First-principles data

Compound; Symmetry; Functional; Result
Al3Zn3Ag2; C2/m; r2SCAN; "electric field gradient Vzz at Ag -4.13 ×10²¹ V/m²; η of the EFG at Ag 0.38"
Sn4PtRuCa2; Amm2; r2SCAN; "real dielectric function ε1(633 nm) 4.9; imaginary permittivity ε″ at 633 nm 15"
BaPb2MnSe4; Cmcm; r2SCAN+rVV10; "average Ba Bader charge 1.47 e; average Pb Bader charge 0.97 e; average Mn Bader charge 1.06 e; average Se Bader charge -1.12 e"
ZrTiBi; Cmcm; r2SCAN; calculated Eg^SOC 0.00 eV
Zn5AgTi4; P4/mmm; r2SCAN; "Fermi-level DOS projected onto Ti 3d orbitals (per eV per Ti atom) 0.78; Fermi-level DOS projected onto Ag 4d orbitals (per eV per Ag atom) 0.033; Fermi-level DOS projected onto Zn 3d orbitals (per eV per Zn atom) 0.013"
CuYP; P-6m2; r2SCAN; formation energy from the elements -1.14 eV atom⁻¹
Sn3AuPt4Ba2; P-4m2; r2SCAN; "Fermi-level DOS projected onto Ba 5d orbitals (per eV per Ba atom) 0.47; Fermi-level DOS projected onto Pt 5d orbitals (per eV per Pt atom) 0.30; Fermi-level DOS projected onto Au 5d orbitals (per eV per Au atom) 0.12; Fermi-level DOS projected onto Sn 5s orbitals (per eV per Sn atom) 0.053; Fermi-level DOS projected onto Sn 5p orbitals (per eV per Sn atom) 0.61"
Ni9Fe2Sb; P4/mmm; r2SCAN; volume per atom 11.5 Å³/atom